DFT results

[GGA-PBE] rhombohedral AuInSTe (space group R3m), external pressure of 4.5 GPa (remark: doubtful: the average over energy may be far from the value at the Fermi level itself, and can even change the other way): electronic density of states near the Fermi level (within about 0.2 eV) = 0.078 states/eV per atom
[WC] Ti2WSi2Ge4 (space group C2): electronic density of states near the Fermi level (within about 0.2 eV) = 0.305 states/eV per atom
[GGA-PBEsol] monoclinic Co2CuInO4 (space group C2/m): electronic density of states near the Fermi level (within about 0.2 eV) = 0.425 states/eV per atom
[r²SCAN] cubic CoMoSi (space group F-43m), -3% isotropic strain within the (001) plane: electronic density of states near the Fermi level (within about 0.2 eV) = 0.930 states/eV per atom, mean carrier speed at the Fermi energy = 2.192 10⁵ m/s, spin polarisation in the vicinity of the Fermi level = 83.37 %, largest atomic spin magnetic moment = 0.492 μ_B
[MS2] orthorhombic ordered Hf0.5Zr0.5WMo (space group Imm2): electronic density of states near the Fermi level (within about 0.2 eV) = 0.477 states/eV per atom
[WC] tetragonal AlCu2IN2 (space group I-4m2): electronic density of states near the Fermi level (within about 0.2 eV) = 0.249 states/eV per atom
[LDA] tetragonal CNNbTa (space group P4/mmm), (001) in-plane biaxial strain of +2.4%, no out-of-plane cell relaxation: electronic density of states near the Fermi level (within about 0.2 eV) = 0.426 states/eV per atom, mean carrier speed at the Fermi energy = 8.357 10⁵ m/s
[LDA] rhombohedral Co3GeMoSi3 (space group R3): electronic density of states near the Fermi level (within about 0.2 eV) = 0.724 states/eV per atom
[SCAN] In2AlSb3 (space group P-3m1): electronic density of states near the Fermi level (within about 0.2 eV) = 0.569 states/eV per atom
[r²SCAN] In (space group Im-3m): electronic density of states near the Fermi level (within about 0.2 eV) = 0.443 states/eV per atom, mean carrier speed at the Fermi energy = 15.98 10⁵ m/s, elastic stiffness coefficient c11 = 37.16 GPa, elastic stiffness coefficient c12 = 43.09 GPa, elastic stiffness coefficient c44 = 7.49 GPa
[GGA-PBEsol] trigonal Co2PdSi6 (space group P-3m1): electronic density of states near the Fermi level (within about 0.2 eV) = 0.249 states/eV per atom
[PBE+D3(BJ)] MoVS4 (space group P-6m2), +1.5% biaxial strain in the (0001) plane, other dimensions held: electronic density of states near the Fermi level (within about 0.2 eV) = 0.290 states/eV per atom, spin polarisation in the vicinity of the Fermi level = -47.55 %, largest atomic spin magnetic moment = 0.719 μ_B
[rev-vdW-DF2] trigonal C3GeSn2 (space group P3m1), external pressure of 8 GPa: electronic density of states near the Fermi level (within about 0.2 eV) = 0.249 states/eV per atom
[LDA] cubic Se3W (space group Pm-3m): electronic density of states near the Fermi level (within about 0.2 eV) = 0.697 states/eV per atom, mean carrier speed at the Fermi energy = 5.942 10⁵ m/s
[GGA-PBE] alpha-Mg: electronic density of states near the Fermi level (within about 0.2 eV) = 0.432 states/eV per atom, ħω_p (directional average) = 7.715 eV, bare in-plane plasma frequency ω_p,ab = 7.539 eV, Drude ħω_p (c-axis component) = 8.055 eV, ρ × λ (directional average) = 9.527 10⁻¹⁶ Ω m², ρ_0λ within the basal plane = 9.791 10⁻¹⁶ Ω m²
[GGA-PBEsol] hexagonal BC2Ni6 (space group P-62m): electronic density of states near the Fermi level (within about 0.2 eV) = 0.475 states/eV per atom